compound  case  functional  remark  dTS(C–H) of the bond cleaved in the reaction [angstrom]  lower bound on the magnitude of the imaginary vibrational frequency at the transition state [cm-1]
clean (110) facet of W  reaction OctPO3H2 → C8H18O3P* + H* (by C-H scission; OctPO3H2 = octylphosphonic acid), 1.48 nm² supercell  r²SCAN+rVV10  crowded by its periodic images  1.39  985